First-principles data

| compound | space group | theory | modulus of rigidity [GPa] | elastic modulus [GPa] | Poisson's ratio ν | density [g/cm3] | K [GPa] | A$_U$ |
|---|---|---|---|---|---|---|---|---|
| YPtGa$_3$ | I4mm, tetragonal | r2SCAN meta-GGA | 33.4 | 90.6 | 0.36 | 8.74 | 103 | 0.26 |
| MgPtCuAl | F$\bar{4}$3m, cubic | r2SCAN meta-GGA | 49.5 | 133 | 0.34 | 8.96 | 138 | 2.8 |